{"formula": "Mg(VO)2(PO4)2", "sg": "P21/c", "case": "(011) surface, ending in O over half a plane of Mg and VO, from the bulk band edges", "xc": "r²SCAN+U", "electron affinity [eV]": 5.0}
{"formula": "Rb2PtC2", "sg": "P-3m1, no. 164", "case": "(21-30) slab, outermost layer Rb, subsurface PtC2, from the bulk band edges", "xc": "HSE06", "electron affinity [eV]": 1.3}